Calculations on InO₆ScZn₃ (R3m, no. 160) with LDA yield a calculated max. energy gap near EF of 1.328 eV and a calculated HOMO-LUMO gap of 1.328 eV. With r²SCAN, we obtain for AgF₆V (C2/m, no. 12) (remark: doubtful) a hole eff. mass (directional harmonic avg.) of 1.649 m_e. Calculations on AsKO₄Zn (C2, no. 5) with r²SCAN yield a V/N of 17.2 Å^3/atom. Calculations on Na_Ag in φ-AgIn₂ (I4/mcm, no. 140) (25% Na) with r²SCAN yield a DOS near EF (about ±0.4 eV) of 0.361 states/eV per atom. Calculations on Cu_Pt⁰ (6-fold site) in Ca₃Cu₂Pt₇ (C2/m, no. 12) (36-atom cell, from the pure elements) with PET-MAD-S 1.6 (machine-learned potential) yield a formation enthalpy of 0.74 eV. Calculations on a neutral Te vacancy (next to 4 Mg) in Mg2Cd3Se2Te3 (Imm2) (30-atom cell) with r²SCAN yield an average outward breathing displacement of the defect's nearest neighbours of -0.367 Å and a largest atomic shift in the host crystal of 0.460 Å. Calculations on Sb_Pb in CuHf₅Pb₃ (P6₃/mcm, no. 193) (1 in 12) with optB88-vdW (remark: doubtful: it includes the strain energy of another functional's geometry) yield an energy of substitution of -1.19 eV. Calculations on Ni_Zn in Ga₃VZn₃ (R-3m, no. 166) (1 in 12) with HSE06 yield an energy of substitution of -0.46 eV.